Calculated properties

monoclinic Al1 Cu1 Se1 Te1 (Cc) by r2SCAN+rVV10 -> volume 24 Å³/atom
hexagonal intermetallic Rh₃In (P6₃/mmc) by r2SCAN -> volume 15 Å³/atom
triclinic rubidium hafnium oxide Rb₄HfO₄ (P-1) by r2SCAN -> volume 23 Å³/atom
Y9Mg4Co (P63/mmc) by r2SCAN -> volume 28 Å³/atom
CsAu3Pb4 (Cmcm) by r2SCAN -> volume 31 Å³/atom
monoclinic yttrium mercury oxide Y₂HgO₄ (C2/m) by r2SCAN -> volume 15 Å³/atom
monoclinic Cu2 Ge1 Hg1 Se2 Te2 (C2) by r2SCAN+rVV10 -> volume 25 Å³/atom
tetragonal intermetallic CoPd₂ (I4₁/amd) by r2SCAN -> volume 14 Å³/atom
rhombohedral europium gadolinium sulfide EuGd₃S₄ (R-3m) by r2SCAN -> volume 23 Å³/atom
TaNb3Te8 (P2/m) by vdW-DF3-opt2 -> volume 26 Å³/atom
orthorhombic zirconium gallium carbide Zr₃GaC (Cmcm) by r2SCAN -> volume 18 Å³/atom
tetragonal Ag2 Mg1 S4 Si1 (I-42m) by r2SCAN -> volume 22 Å³/atom
monoclinic As3 Ge1 In1 Zn1 (Cm) by r2SCAN -> volume 24 Å³/atom
monoclinic rubidium aluminum phosphide RbAlP (C2/m) by r2SCAN+rVV10 -> volume 25 Å³/atom
orthorhombic I1 N1 Zn2 (Pnma) by r2SCAN+rVV10 -> volume 20 Å³/atom
orthorhombic barium manganese oxide Ba₂Mn₂O₅ (Cmcm) by r2SCAN+U -> volume 15 Å³/atom